{"formula": "CH3CH(CH3)OH on Ru(0001) with 1.9 preadsorbed MeCp ligands per nm²", "case": "1.59 nm² of surface per periodic cell", "xc": "optB88-vdW//rev-vdW-DF2", "remark": "the same calculation in rev-vdW-DF2 missed its lab check on clean surfaces; the clean surface's cell may differ in width", "change in adsorbate binding energy from the clean surface (positive = weakened, negative = strengthened) [eV]": 0.05}
{"formula": "Ag solute at the coincidence interface between Ru(0001) and Ti(0001)", "case": "interfacial solute density of one atom per 1.01 nm², 16:13 surface cells in coincidence at 13.9°, titanium layer strained by 2.2% and 2.2%", "xc": "r2SCAN", "remark": "this method missed its lab check; an idealized interface, with no sites tried inside the Ti; a lower structure may exist; the conductor would break within itself first", "Rice-Wang change in work of separation per solute atom, solute on the Ti fracture surface (negative if embrittling) [eV]": -1.25, "areal change in interface separation energy caused by the solute, solute left on the Ti surface [J/m2]": -0.20}
{"formula": "tetragonal zirconium silicate (ZrSiO4)", "sg": "I41/amd", "case": "pair made of Y at the Zr position and La at the Zr position, global-minimum configuration found for each charge state", "xc": "HSE06", "remark": "not checked against measurements", "Ω_rel at q = 0 [Å3]": 26.5}
{"formula": "initially bare cubic TaN(100), then modified (added O: 5.2 per nm²)", "case": "recoil ejection of O from the surface, outermost O atom with 2 O-Ta bonds to the surface, recoil along the outward surface normal, 0.77 nm² cell, 0 K", "xc": "r2SCAN", "mean length of its O-Ta bonds to the surface before the kick [angstrom]": 1.92, "Bader charge on the kicked O atom before the kick [e]": -1.15, "average net atomic charge (Bader) per Ta atom bonded to it before the recoil is applied [e]": 2.16}
{"formula": "β-ZrF4(100) with one added ZrF4 unit", "case": "reaction Zr* + CH3CN(g) → Zr(CH3CN)* at the added Zr atom (originally bonded to 6 F), 1.54 nm² cell", "xc": "RPBE//r2SCAN+rVV10", "remark": "not checked against measurements", "ligand-uptake reaction energy [eV]": -1.00}
{"formula": "cubic diamond (carbon)", "case": "pair made of a substitutional Si impurity and a substitutional Al impurity, defect charge of +1", "xc": "r2SCAN", "remark": "such values missed their lab check; one k-point can split like atoms by about 0.3 eV", "initial-state C 1s core-level binding-energy shift relative to the perfect crystal, averaged over 3 atoms 3.0 Å from the defect center [eV]": 1.89, "initial-state C 1s core-level binding-energy shift relative to the perfect crystal, averaged over 2 atoms 4.0 Å from the defect center [eV]": 1.07}
{"formula": "bare monoclinic HfO2(-111)", "case": "Cl atom (bonded to Al) of intact adsorbed AlCl3, coverage 0.76 per nm²", "xc": "PBEsol ΔSCF on r2SCAN+rVV10 geometries", "remark": "its lab check passed, but had no case like this", "Cl 2p3/2 binding energy (referenced to the vacuum level of the adsorbate-free surface, calibrated to one measured line) [eV]": 204.21}
{"formula": "amorphous indium zinc oxide with an atomic In:Zn ratio of 1:2", "case": "O atom (bonded to 1 In and 3 Zn; 3.30 Å from the defect) at interstitial H (charge -1; as H on metal; nearest metals Zn at 1.6 Å, In at 1.9 Å, Zn at 2.1 Å, Zn at 2.6 Å and Zn at 3.2 Å)", "xc": "LAK on r2SCAN geometries", "remark": "such values missed their lab check; a learned potential made the glass; usually not the lowest form at this charge", "¹⁷O QCC (C_Q) [MHz]": -2.36}
{"formula": "amorphous indium gallium oxide with an atomic In:Ga ratio of 1:5", "case": "In atom (with a share of the trapped electrons; neighbours O at 2.15, 2.17, 2.19 and 2.44 Å; H at 1.89 Å; nearest metal Ga at 2.66 Å; 1.74 Å from the defect) at an O vacancy holding one H (charge -1; as H on metal; the missing O was bonded to 1 In and 2 Ga; nearest metals Ga at 1.6 Å, In at 1.7 Å, Ga at 2.2 Å, Ga at 3.3 Å and In at 3.4 Å)", "xc": "r2SCAN", "remark": "such values missed their lab check, which had only other elements; a learned potential made the glass; metals trap two of the electrons, and in HSE06 such forms are almost never as stable as charge +1; includes a lasting rearrangement of the glass", "quadrupole coupling constant C_Q of ¹¹⁵In [MHz]": -112, "EFG tensor asymmetry": 0.88}
{"formula": "InMe3 adsorbed on bare anatase TiO2(001)", "case": "coverage 0.78 per nm², intact", "xc": "r2SCAN+rVV10", "remark": "partly dissociated, with a bond stretched by over 18%; the real surface's reconstruction is left out; the surface is metastable, as it has a lower form; at best metastable, as a reacted form is lower in r2SCAN+rVV10; a bond of the surface opens", "shortest bond length between an C atom of the adsorbate and an Ti atom of the surface [angstrom]": 2.15, "shortest bond length between an In atom of the adsorbate and an O atom of the surface [angstrom]": 2.10, "largest Δd(In-C) on adsorption [angstrom]": 0.441}
{"formula": "gas-phase ligand-exchange reaction VCl4 + AlH(CH3)2 → VHCl3 + Al(CH3)2Cl", "xc": "ωB97X-D3(BJ)", "Δ_rS(298 K, 1 bar) [J/(mol K)]": 28.6, "reaction zero-point energy change ΔE_ZPE [kJ mol⁻¹]": 0.7}
{"formula": "aqueous conversion of [Cr(C2HO4)(H2O)4]²⁺ (octahedral, quartet, ligand bound by 2 carboxyl O, protonated at carboxyl O) to [Cr(C2HO4)(H2O)5]²⁺ (octahedral, quartet, ligand bound by 1 carboxyl O, protonated at carboxyl O)", "case": "balanced by liquid water; ligand, in any protonation state: oxalate", "xc": "PBE0-D3(BJ)/SMD//B3LYP-D4 with no outer waters", "remark": "not checked against measurements", "ΔG° at 25 °C [kJ mol⁻¹]": -3.1}
{"formula": "CH3 adsorbed on Si-terminated C54-TiSi2(111) precovered with 5.9 I per nm²", "case": "1.36 nm² cell", "xc": "rev-vdW-DF2", "remark": "the layer has a lower arrangement that the search missed", "closest C(ads)–Si(surf) contact [angstrom]": 1.91, "d(C–H) in the adsorbate [angstrom]": 1.10}
{"formula": "amorphous indium zinc oxide with an atomic In:Zn ratio of 1:5", "case": "O atom (neighbours Zn at 1.96 Å (which has 4 O), Zn at 2.03 Å (4 O), Zn at 2.03 Å (4 O), In at 2.16 Å (5 O)), quenched structure 6 without defects, reorganized into a lower-energy form, spectrum broadened by 1 eV, energy scale aligned using the measured ZnO peak", "xc": "r2SCAN with half a core hole", "remark": "such values missed their lab check; a learned potential made the glass", "position of the 5th of 5 absorption peaks at the O K edge [eV]": 547.3}
{"formula": "clean Cu(111)", "case": "band of the scissor of CH2 bonded to C and S (one mode per cell) at the reacting site after the step EtSH → SEt* + H* (EtSH dissociates at a bond to H), cell covering 0.9 square nanometres", "xc": "PBEsol", "remark": "not checked against measurements; the product may have lower forms", "per-cell infrared absorption intensity for light polarized normal to the surface [km/mol]": 0.0}
{"formula": "cubic ScAl", "sg": "Pm-3m", "case": "isolated [110] wire in vacuum, 0.78 nm in diameter,, periodic Al6Sc6 cell of 12 atoms, current parallel to the wire at 300 K, weighted by atomic-sphere projections", "xc": "r2SCAN", "remark": "magnetic here, unlike the bulk, perhaps spuriously", "G_undercoordinated/G_total (ballistic) [%]": 99.0}
{"formula": "the reaction Mo(PhMe)2* + O* → Mo(PhMe)* + cyclo[C(CH3)(O)CHCHCHCHCH]* on Mo(110) precovered with 9.1 O per nm²", "case": "1.75 nm² cell", "xc": "optB88-vdW//rev-vdW-DF2", "remark": "the same calculation in rev-vdW-DF2 missed its lab check on clean surfaces' barriers; includes a transfer of charge that depends on the cell, and is probably overstated; the path may rise further; only an estimate, as no saddle converged", "ΔE‡ from the separately adsorbed reactants [eV]": 2.42}
{"formula": "conversion of surface-bound Rh(N,N′-dimethylacetamidinato)(CO)2 into Rh(CH3NC(CH3)NCH2)(CO)2* and an adsorbed H atom on a (111) rhodium surface with 10.2 coadsorbed O atoms per nm²", "case": "1.57 nm² cell, Me-amd: N,N'-dimethylacetamidinate", "xc": "harmonic transition-state theory on RPBE//rev-vdW-DF2", "remark": "any barrier to entering the layer is left out; may be too fast, as any rise to the separated fragments isn't counted", "log₁₀ of the reaction probability per gas-surface collision at 300 °C, without blocking by the layer": -18.3}
{"formula": "amorphous Ga-Zn oxide (Ga:Zn = 2:1)", "case": "O atom (bonded to 2 Ga and 1 Zn at 1.88 to 1.99 Å), defect-free, quenched sample 7", "xc": "LAK on r2SCAN geometries", "remark": "such values missed their lab check; a learned potential made the glass", "¹⁷O QCC (C_Q) [MHz]": 2.58}
{"formula": "amorphous HfO2 on amorphous InGaZn4O7", "case": "In atom (bonded to 5 O at 2.07 to 2.25 Å; 3.3 Å from the defect's centre; 0.6 Å into the amorphous InGaZn4O7 from the interface) at an O vacancy (charge 0; 2.0 Å into the amorphous InGaZn4O7 from the interface) in a stack", "xc": "HSE06 ΔSCF", "remark": "atoms' shifts narrowly missed their lab check; one small model of the interface; includes a wider rearrangement of the stack; atoms move off their sites", "In 3d binding energy shift relative to the average inside the defect-free amorphous InGaZn4O7 [eV]": 0.30}
{"formula": "H interstitial near the interfaces of a ZrO2/SiO2/Si(001) gate stack", "case": "2.4 Å into amorphous ZrO2 from interface 2 = first SiO2/ZrO2 boundary, +1 state bonded to 1 O, -1 state bonded to 2 Zr", "xc": "HISS", "remark": "one site in one model; one charge is only metastable; the H stays a proton, with its electrons on the stack's own atoms; not converged with the cell's size; the same calculation in HSE06 missed its lab check", "E_t − E_v (+1/0), Si [eV]": 1.45}
{"formula": "ordered Hf0.5Zr0.5O2", "sg": "Pc", "case": "pair made of a H interstitial defect and W at the Hf position, total magnetic moment 1 μB for q = 0 and 2 μB for q = -1, metastable configuration at q = 0", "xc": "HSE06", "remark": "such barriers missed their lab check, and real ones can be far lower", "height of the crossing point above the initial-state minimum in the configuration coordinate diagram, electron capture at q = 0 [eV]": 0.08, "E_b (Marcus), electron capture, q = 0 [eV]": 0.08}
{"formula": "2H-tungsten disulfide", "sg": "P63/mmc", "case": "pair made of a vacancy on the S sublattice and C at the S position, 2H polytype, at the measured lattice, charge -1, Cs but nearly C3v symmetry, local vibrational mode: the 2nd highest of 3, mainly a stretch of W-C", "xc": "PBEsol", "harmonic frequency ω [cm-1]": 750}
{"formula": "gas-phase reaction Pt(CH3)2(COD) + SiH(CH3)3 → PtH(CH3)(COD) + Si(CH3)4", "case": "cod: 1,5-cyclooctadiene", "xc": "PW6B95-D3(BJ)//ωB97X-D3(BJ)", "remark": "not checked against measurements; part of the path wasn't followed, so the barrier may be higher", "relative enthalpy ΔH of the singlet TS in step 2 of 2 at 298 K (separated reactants as zero) [kJ mol⁻¹]": 76.1}